First-principles data

interstitial H atom near the interface of a SiO$_2$ layer on Si(001), site in a-SiO$_2$ at 2.7 Å from interface no. 1, bound to 1 O in the +1 state and to 1 Si in the -1 state | TASK (remark: one site in one model; a metastable level in HSE06; the same calculation in HSE06 missed its lab check) | defect level (0/-1) above E$_V$ of silicon: 0.11 eV
the reaction SiCl3I* → SiCl3* + I* on Co/Si-terminated CoSi2(110) | RPBE//rev-vdW-DF2 | apparent activation energy relative to the gas-phase reactant: 0.74 eV